Calculated properties

reaction Mo(CH2CHCH2)(Cp)* → Mo(CH2CHCH2)* + (Cp)* on Mo(110) by rev-vdW-DF2 (remark: close to its periodic image, so may depend on the cell's size; DFT didn't follow the whole path) => r(Mo···C) of the scissile bond in the transition structure 3.03 Å, magnitude of the imaginary frequency at the transition state in the rigid-slab approximation 152 1/cm, net Bader charge of the adsorbate at the transition state -1.88 e, change in forward activation energy on including zero-point energy -0.08 eV